La3Rh7Ir2 (R-3m); r²SCAN; states at Fermi level with spin-orbit coupling 0.94 per eV per atom; cohesive energy with spin-orbit coupling 5.62 eV/atom
Ba₅Pt₂ (C2/c, #15); r²SCAN; states at Fermi level with spin-orbit coupling 0.72 per eV per atom